Simulation summary

Hf9W4S in P63/mmc was studied in r²SCAN, where its magnetic moment equals 0.00 μB/atom.
rhombohedral ScHf4N5 in R-3m, no. 166 was studied in r²SCAN, where its magnetic moment equals 0.00 μB/atom.
orthorhombic Lu3TaO7 in C2221, no. 20 was studied in r2SCANh, where its magnetic moment equals 0.00 μB/atom.
tetragonal Ca4Hg3Bi in I4/mmm, no. 139 was studied in r²SCAN, where its magnetic moment equals 0.00 μB/atom.
Within r²SCAN, tetragonal Y3Co2B2N3 in I4/mmm, no. 139 (remark: the magnetic order is undecided) is found to have a magnetic moment of 0.02 μB/atom.
Within HSE06, rhombohedral scandium(III) telluride in R-3m, no. 166 is found to have a magnetic moment of 0.00 μB/atom.
Within r²SCAN, trigonal NaSbTeO6 in P-31c, no. 163 is found to have a magnetic moment of 0.00 μB/atom.
orthorhombic Ca2Cu3AlGe4 in C222, no. 21 was studied in r²SCAN, where its magnetic moment equals 0.00 μB/atom.
Within r²SCAN, monoclinic ZrTi5C6 in C2/m, no. 12 is found to have a magnetic moment of 0.00 μB/atom.
tetragonal La5AsTe4 in I4/mmm, no. 139 was studied in r²SCAN, where its magnetic moment equals 0.00 μB/atom.
epsilon1-Cu3Ge in Pmmn was studied in OFR2, where its magnetic moment equals 0.00 μB/atom.
orthorhombic TiGeO4 in Cmmm, no. 65 was studied in r2SCANh, where its magnetic moment equals 0.00 μB/atom.
Within r²SCAN, hexagonal LuAl3C3 in P63/mmc, no. 194 is found to have a magnetic moment of 0.00 μB/atom.
Within HSE06+D3, AgAlTe2 in I-42d is found to have a magnetic moment of 0.00 μB/atom.
tetragonal Fe5GeB2 in I4/mcm, no. 140 was studied in r²SCAN, where its magnetic moment equals 1.46 μB/atom.
Within r²SCAN, orthorhombic V5P2N in Pbam, no. 55 is found to have a magnetic moment of 0.00 μB/atom.
Within optB86b-vdW, Y4As3 in R-3m is found to have a magnetic moment of 0.00 μB/atom.
orthorhombic La4Pt3Ag in Pmm2, no. 25 was studied in r²SCAN, where its magnetic moment equals 0.00 μB/atom.
rhombohedral Sc3CrO6 in R-3, no. 148 was studied in r²SCAN (remark: the magnetic order is undecided), where its magnetic moment equals 0.00 μB/atom.
Within r2SCAN+rVV10, tetragonal ordered Mg0.8Zn0.2Se in I-4, no. 82 is found to have a magnetic moment of 0.00 μB/atom.
Within r2SCAN+U, monoclinic Cu3TiO4 in P2/m, no. 10 is found to have a magnetic moment of 0.00 μB/atom.
Within r²SCAN, triclinic Na3Nb4O12 in P1, no. 1 is found to have a magnetic moment of 0.00 μB/atom.
Within r²SCAN, Y6MnBi2 in P-62m is found to have a magnetic moment of 0.15 μB/atom.
LaIrPO in P4/nmm was studied in r²SCAN, where its magnetic moment equals 0.00 μB/atom.
Within r2SCAN+rVV10, triclinic BGGS in P1, no. 1 is found to have a magnetic moment of 0.00 μB/atom.
rhombohedral Sr3InIrO6 in R-3c, no. 167 was studied in r²SCAN, where its magnetic moment equals 0.00 μB/atom.
TlIn5S6 in P21/m was studied in r2SCAN+rVV10, where its magnetic moment equals 0.00 μB/atom.
Within r2SCAN+U, orthorhombic Fe4O5 in Cmcm, no. 63 is found to have a magnetic moment of 0.00 μB/atom.
Within r²SCAN, rhombohedral Ta2W5 in R-3m, no. 166 is found to have a magnetic moment of 0.00 μB/atom.
orthorhombic Au2Cd3In in Pmc21, no. 26 was studied in r²SCAN, where its magnetic moment equals 0.00 μB/atom.
Within r²SCAN, monoclinic Sc5Sb4S in C2/m, no. 12 is found to have a magnetic moment of 0.00 μB/atom.
monoclinic TlSr2BiO6 in C2/m, no. 12 was studied in r²SCAN, where its magnetic moment equals 0.00 μB/atom.